DFT results

* SrSbS₂I (P2₁/m, #11): DFT-PBEsol (remark: without LO-TO splitting) highest Γ-point phonon frequency 342 1/cm
* Pd₉CuSn₂ (P4/mmm, #123), In substitutional on Pd (site 1 of 4), site fraction 1/18: DFT-HSE06 (remark: doubtful: it includes the strain energy of another functional's geometry) ΔE_sub -2.32 eV
* La6As2SeS3 (C2/m): MS-PBEl electronic DOS in a window of about ±0.4 eV centered on the Fermi energy 0.449 states/eV per atom
* Mg₂Sc₃Pt₃ (P6₃/mcm, #193): DFT-r2SCAN electronic DOS in a window of about ±0.4 eV centered on the Fermi energy 0.647 states/eV per atom
* Pd5Ag3 (Cmmm): DFT-HSE06 B0 136 GPa
* Sc2Sn3Bi (I41/amd), neutral Sc interstitial, 24-atom cell, from the pure elements: DFT-r2SCAN ΔEf 1.86 eV
* GaP(001) (P4₂/mnm, #136), thickness t = 3.8 Å: DFT-PBEsol computed direct gap Eg,dir 2.236 eV; vs observed: bulk GaP (F-43m): smallest direct gap = 2.8 eV
* NaAgIn2Te4 (I-42m), Ge substituting for In, 1 in 8: DFT-HSE06 computed widest band gap in the vicinity of the Fermi level 0.389 eV, computed electronic gap between occupied and empty levels 0.000 eV
* Y2CdSe4 (I41/amd), Sb substituting for Se, 1 in 16: PBE0 largest on-site spin moment 0.454 μ_B
* La₂Pd₃CuAl₄ (P4̄m2, #115), Ni substitutional on Pd (4-fold site), site fraction 1/12: HISS electronic DOS in a window of about ±0.4 eV centered on the Fermi energy 0.566 states/eV per atom
* RhPt₂Zn(100) (I4/mmm, #139), thickness t = 7.7 Å: optPBE-vdW electron work function 5.28 eV
* ZrNiGe(100) (P4/nmm, #129), thickness t = 13.3 Å: PET-OMat-S (machine-learned potential) E_surf 1.89 J/m2
* RhPt₂Ga₂(112̄0) (P3̄m1, #164), thickness t = 8.2 Å: mTASK electronic DOS in a window of about ±0.2 eV centered on the Fermi energy 0.420 states/eV per atom
* PtSeTe (P2₁/m, #11): HSE12 computed band gap 0.00 eV
* ordered Sn₀.₅Ge₀.₅ (C2/m, #12): DFT (LDA) electronic DOS in a window of about ±0.4 eV centered on the Fermi energy 0.066 states/eV per atom
* Ra₂Sn (Fm3̄m, #225): DFT-HSE06 computed widest band gap in the vicinity of the Fermi level 0.285 eV, computed electronic gap between occupied and empty levels 0.285 eV